Within BLYP, YPt2Al3 [P6/mmm] (remark: without LO-TO splitting) is found to have a highest zone-center phonon of 424 cm-1.

Within MACE-MPA-0 (machine-learned potential), eta-AuSn4 [Ccce] (under uniaxial strain of -3% in the [100] direction) (remark: without LO-TO splitting) is found to have a highest zone-center phonon of 121 cm-1.

Within DFT-PBEsol, RhNiAl2 [Cmmm] (remark: without LO-TO splitting) is found to have a highest zone-center phonon of 362 cm-1.

LiSrBi [P4/nmm] was studied in SOGGA (remark: without LO-TO splitting), where its highest zone-center phonon equals 348 cm-1.